ordered MgSn₀.₅Si₀.₅N₂ in I-4, (100) face, 4.7 Å film / HSE06 / calculated minimum direct band gap 1.976 eV